Simulation summary

NiSiV6 [Pm-3] by r²SCAN => elastic constant C11 366 GPa, elastic constant C12 127 GPa, elastic constant C44 89.8 GPa
Co3La4NiO12 [P-1] by r2SCAN+U => elastic constant C44 84.1 GPa, elastic constant C55 69.0 GPa, elastic constant C66 80.3 GPa, elastic constant C14 11.5 GPa, elastic constant C15 -7.8 GPa, elastic constant C16 5.2 GPa